Calculated properties

ordered SnSe0.5Te0.5 [Cm, no. 8] was studied in MS0, where its harmonic mean of the directional hole effective masses equals 0.146 m0.
BaSrYTaO6 [I-4, no. 82] was studied in r²SCAN (remark: doubtful), where its harmonic mean of the directional hole effective masses equals 3.110 m0.